[HSE06 hybrid DFT] InNbTa (I4mm), Ga_In defect, 1 out of 9: energy of substitution = -0.40 eV